Simulation summary

Q: What does GGA-PBEsol give for PtAgCuAl (Pmmm) (ε_biax = +1% in the (001) plane) (remark: doubtful)?
A: The ε⊥ (normal to the (001) plane) is -1.200 %.

Q: What does r2SCAN meta-GGA give for Sc2TaVO8 (I-4) (-1.5% biaxial strain in the (001) plane)?
A: The ε⊥ (normal to the (001) plane) is 1.175 %.